Task: estimate the PBEsol result for Ta2Nb4As3Bi3 (Cm) (-3% biaxial strain parallel to (100)).
Answer: electronic density of states near the Fermi level (within about 0.4 eV) 0.418 states/eV per atom, energy difference ΔE with respect to the unstrained lattice 28.44 meV atom⁻¹ and average in-plane stress (tensile positive) -7.655 GPa

Task: estimate the HSEsol result for LiCrS2 (C2/m) (under 3 GPa).
Answer: max. atomic spin moment m_s 2.948 Bohr magnetons
Experiment gives LiCrS2 (P-3m1) at ambient pressure an ordered moment of 2.26 μB (for Cr, powder neutron diffraction).